When BeSe (F-43m) is measured, the band gap is 4.2 eV. When BeSe (sphalerite, F-43m) is measured, the density is 4.315 g/cm³. When BeSe (zincblende, F-43m) is measured, the smallest direct gap is 5.5 eV (direct gap at zone centre). According to HSE, wurtzite beryllium selenide in P6_3mc has a computed least direct gap of 4.98 eV, a computed band gap with spin-orbit coupling of 3.95 eV, a density of 4.28 g/cm³ and an energy above competing phases of 7 meV/atom. At the HSE level, ErMoO4Cl in C2/m (remark: 4f levels left out) shows a computed least direct gap of 4.15 eV and a computed band gap with spin-orbit coupling of 3.73 eV. According to HSE, K2YScSe4 in P2/m has a computed least direct gap of 2.51 eV, a computed band gap with spin-orbit coupling of 2.36 eV, a density of 3.96 g/cm³ and an energy above competing phases of 10 meV/atom. At the HSE06+D3 level, Mg4As2Te in P6_3/mmc shows a computed least direct gap of 2.24 eV, a computed band gap with spin-orbit coupling of 1.34 eV, a density of 4.17 g/cm³ and an energy above competing phases of 1 meV/atom. At the HSE level, NaNdS2 in R-3m (remark: 4f levels left out) shows a computed least direct gap of 3.72 eV. Experiment gives BaS (Fm-3m) a smallest direct gap of 3.94 eV (NaCl structure, 2 K, at X) and a band gap of 3.78 eV. According to HSE, rock-salt BaS in Fm-3m has a computed least direct gap of 3.28 eV and a computed band gap with spin-orbit coupling of 3.09 eV. At the HSE level, Mg4TeSe3 in I-42m shows a computed least direct gap of 3.30 eV and a computed band gap with spin-orbit coupling of 3.11 eV. At the HSE level, YAlI6 in Fdd2 shows a computed least direct gap of 3.04 eV and a computed band gap with spin-orbit coupling of 2.58 eV.